{"formula": "tungsten (W)", "sg": "Im-3m", "case": "suspended (110)-oriented film, 1.12 nm in thickness,, 5 atomic layers thick, top surface covered by an ordered hydrogen overlayer at 7 atoms nm⁻²", "xc": "PBEsol on rescaled r2SCAN geometries", "remark": "not checked against measurements", "E_ads per H atom (vs. ½ H2, negative = exothermic, ZPE excluded) [eV]": -0.91}
{"formula": "ruthenium (Ru)", "sg": "P63/mmc", "case": "suspended (0001)-oriented film, 2.99 nm in thickness,, 14 atomic layers thick, top surface covered by an ordered hydrogen overlayer at 7.9 atoms nm⁻²", "xc": "PBEsol on rescaled r2SCAN geometries", "remark": "not checked against measurements", "E_ads per H atom (vs. ½ H2, negative = exothermic, ZPE excluded) [eV]": -0.80}
{"formula": "titanium disilicide (TiSi2)", "sg": "Fddd", "case": "suspended (001)-oriented film, 2.98 nm in thickness,, a < b < c, 14 atomic layers thick, ordered H adlayer on the top surface at 5.1 atoms/nm²", "xc": "RPBE on rescaled r2SCAN geometries", "remark": "not checked against measurements", "E_ads per H atom (vs. ½ H2, negative = exothermic, ZPE excluded) [eV]": -0.02}